Task: estimate the transition-state theory on r²SCAN+rVV10 result for the etch step (*C)3Si• + NF3(g) → (*C)3SiF + NF2(g) (the dangling bond taking F from NF3) on (0001)-oriented 4H-SiC in which every outermost silicon atom carries one hydrogen atom (0.98 nm² supercell) (remark: this method missed its lab check on barriers; on the hexagonally stacked one of this polytype's two terraces; semilocal DFT tends to lower or remove radicals' barriers).
Answer: log₁₀[r(1 Torr, 25 °C)/s⁻¹] for reaction from the gas phase (r per free site) 3.2, log₁₀[r(1 Torr, 250 °C)/s⁻¹] for reaction from the gas phase (r per free site) 3.1, log₁₀[r(1 Torr, 600 °C)/s⁻¹] for reaction from the gas phase (r per free site) 3.2, log10 of the rate constant in s⁻¹ for reaction from the adsorbed state at 25 °C 11.2 and log10 of the rate constant in s⁻¹ for reaction from the adsorbed state at 250 °C 11.7

Q: What does PBE0-D3(BJ)//ωB97X-D3(BJ) give for the gas-phase dissociative electron attachment e⁻ + LaCl2(OSiMe3) → LaCl2⁻ + OSiMe3 (remark: not checked against measurements)?
A: The 0 K thermochemical threshold energy is 4.44 eV.

Q: What does ωB97M-V//r²SCAN+rVV10 give for EtOH adsorbed on GaAs(100)-(2×2), ending in As-S pairs (molecular adsorption, coverage 0.78 nm⁻²) (remark: not checked against measurements)?
A: The E_ads (negative for stable adsorption) is -0.65 eV.

Task: estimate the optB86b-vdW on r²SCAN geometries result for Sn dissolved in NbAl3 [I4/mmm, no. 139] (element-rich limits at μ_i = μ_i(pure element) or where a vacancy formation energy reaches zero, other compounds neglected) (remark: the same calculation in r2SCAN missed its lab check).
Answer: activation energy for Al-vacancy-mediated diffusion at equilibrium under Nb-rich conditions, referenced to the most stable site 2.13 eV and equilibrium E_a for Al-vacancy-assisted diffusion from the ground-state site, Al-rich 2.69 eV